Calculated properties

## TiPd₂Pt (space group Cmcm)
DFT (r2SCAN) results
colour CIELAB (L*): 83
colour CIELAB (a*): 1
colour CIELAB (b*): 0.00
colour CIELAB (C*): 1

## MgHfAgAu (space group F4̄3m)
DFT (r2SCAN) results
colour CIELAB (L*): 72
colour CIELAB (a*): 2
colour CIELAB (b*): 7
colour CIELAB (C*): 8

## PrRuSi (space group P4/nmm)
DFT (r2SCAN) results
colour CIELAB (L*): 74
colour CIELAB (a*): -5
colour CIELAB (b*): 1
colour CIELAB (C*): 5

## Zr₈Pd₃Ag (space group P4/mmm)
DFT (r2SCAN) results
colour CIELAB (L*): 82
colour CIELAB (a*): 2
colour CIELAB (b*): 0.00
colour CIELAB (C*): 2

## Sr₂Pt₂ZnAl (space group Ibam)
DFT (r2SCAN) results
colour CIELAB (L*): 83
colour CIELAB (a*): -4
colour CIELAB (b*): 14
colour CIELAB (C*): 15

## SrNbO₃ (space group Imma)
DFT (r2SCAN) results
colour CIELAB (L*): 60
colour CIELAB (a*): 50
colour CIELAB (b*): 67
colour CIELAB (C*): 83

## ScZnGe (space group P6₃/mmc)
DFT (r2SCAN) results
colour CIELAB (L*): 78
colour CIELAB (a*): 2
colour CIELAB (b*): 0.00
colour CIELAB (C*): 2

## GaAl2 (space group Fddd)
DFT (r2SCAN) results
colour CIELAB (L*): 97
colour CIELAB (a*): 0.00
colour CIELAB (b*): 0.00
colour CIELAB (C*): 0.00

## Ti₃WIr₂ (space group P4/mmm)
DFT (r2SCAN) results
colour CIELAB (L*): 80
colour CIELAB (a*): 2
colour CIELAB (b*): 3
colour CIELAB (C*): 4

## Mg₄Rh₃Pt (space group I4/mmm)
DFT (r2SCAN) results
colour CIELAB (L*): 82
colour CIELAB (a*): -1
colour CIELAB (b*): 6
colour CIELAB (C*): 6

## YZn2In2 (space group I4/mmm)
DFT (r2SCAN) results
colour CIELAB (L*): 81
colour CIELAB (a*): 0.00
colour CIELAB (b*): -1
colour CIELAB (C*): 1

## CaNiAuSi₂ (space group I4̄m2)
DFT (r2SCAN) results
colour CIELAB (L*): 69
colour CIELAB (a*): 4
colour CIELAB (b*): -3
colour CIELAB (C*): 6

## Sc₄InC₂Sb (space group P6̄m2)
DFT (r2SCAN) results
colour CIELAB (L*): 75
colour CIELAB (a*): 0.00
colour CIELAB (b*): 8
colour CIELAB (C*): 8

## Ag₄ZnIn₇ (space group P3̄m1)
DFT (r2SCAN) results
colour CIELAB (L*): 93
colour CIELAB (a*): 0.00
colour CIELAB (b*): 0.00
colour CIELAB (C*): 0.00

## FeB-type NdPt
DFT (r2SCAN) results
colour CIELAB (L*): 73
colour CIELAB (a*): -1
colour CIELAB (b*): -6
colour CIELAB (C*): 6

## Mg2Ni2Al3 (space group C2/m)
DFT (r2SCAN) results
colour CIELAB (L*): 80
colour CIELAB (a*): -2
colour CIELAB (b*): 2
colour CIELAB (C*): 3